Computed values

P4$_{2}$/mnm MoO$_{2}$ (100)/F-43m BeS (110) stack by r2SCAN+rVV10 with HSE06 band edges (remark: this method failed a lab check: a barrier's change between two metals on one substrate) -> electron Schottky barrier 2.72 eV, hole Schottky barrier 1.35 eV